Simulation summary

formula & symmetry & case & method & remark & result \\
\hline
VGeO4 & I41md & (110) facet, film thickness 8.9 Å & LDA+U & - & net moment 0.17 μB/atom \\
Y4HfZr2O12 & P-1 & - & r2SCAN+rVV10 & doubtful: it includes the strain energy of another functional's geometry & energy of mixing from Y4Zr3O12 and Y4Hf3O12 in the P-1 structure -3.792 meV/atom \\
TaCo2Cu & P4/mmm & neutral Cu-on-Co antisite, 32-atom cell & GGA-PBEsol & - & density of states within about 0.4 eV of the Fermi level 0.537 states/eV per atom \\
Sc5FeZn4 & P4/mmm & (110) facet, film thickness 9.1 Å & HSE & - & calculated band gap 0.00 eV \\
D03 triiron aluminide & - & lithium-for-iron substitution (next to 8 Fe), 1/24 substitution & r²SCAN & - & density of states within about 0.4 eV of the Fermi level 0.724 states/eV per atom; spin polarisation near the Fermi level -52.62 %; net spin moment of the cell 57.18 μB; largest spin moment on one atom 2.726 μB \\
B2PSb & R3m & (11-20) facet, film thickness 6.9 Å & r²SCAN & - & mean distance to the nearest neighbour 2.004 Å; distance between the film's outermost nuclei 6.068 Å; shortest distance between two atoms 1.907 Å \\
Mg2Fe3Sn & R-3m & cadmium-for-magnesium substitution, 1/8 substitution & v2-sregTM & - & density of states within about 0.4 eV of the Fermi level 0.790 states/eV per atom; spin polarisation near the Fermi level -47.28 %; net spin moment of the cell 24.78 μB; largest spin moment on one atom 2.219 μB \\
Co6Pd & I4/mmm & - & PET-OMat-S (machine-learned potential) & - & lowest optical phonon at the zone centre (negative if imaginary) 90.58 cm⁻¹ \\
silicon (Si) & P21/m & (010) facet, 11.5 Å layer with hydrogen surface passivation & TASK & - & ionization energy 4.94 eV \\
face-centered tetragonal indium & - & substitutional mercury atom, 1/32 substitution & DFT-LDA & doubtful: it includes the strain energy of another functional's geometry & substitution energy -0.05 eV \\
Co2PtNi2Al5 & - & (101) film, about 8 Å thick (on the ordered crystal's own axes), with Fe for the outermost Al & GGA-PBEsol & - & work function 4.34 eV \\
Pd13Te3 & Fd-3m & cadmium-for-palladium substitution (next to 10 Pd and 4 Te), 1/26 substitution & optB88-vdW & - & density of states within about 0.4 eV of the Fermi level 0.607 states/eV per atom \\